YB2 (P6/mmm, No. 191), on the lattice of ScB2 | DFT-PBE | density of states within about 0.2 eV of the Fermi level: 0.394 states/eV per atom | mean Fermi velocity: 5.266 10⁵ m/s
Li3Al2 (R-3m), on the lattice of Li3In2 | PBEsol+D3(BJ) | calculated band gap: 0.00 eV